Calculated properties

compound; symmetry; theory; remark; mixing energy relative to GaTe and AlTe in the C2/m structure [meV atom⁻¹]
monoclinic Al5GaTe6; Cm; r2SCAN+rVV10; doubtful: it includes the strain energy of another functional's geometry; -3.118